{"formula": "trigonal ordered WSe1.5Te0.5", "sg": "No. 164", "case": "P-3m1-type order, 6% pairs of dissimilar atoms", "xc": "rev-vdW-DF2", "remark": "doubtful: it includes the strain energy of another functional's geometry", "energy difference ΔE with respect to the P3m1 arrangement having 6% dissimilar-atom pairs [meV/atom]": 1.766}
{"formula": "trigonal ordered MoSe1.5Te0.5", "sg": "No. 156", "case": "P3m1-type order, 15% pairs of dissimilar atoms", "xc": "PET-OMat-S+D3(BJ) (machine-learned potential)", "energy difference ΔE with respect to the P3m1 arrangement having 6% dissimilar-atom pairs [meV/atom]": 0.202}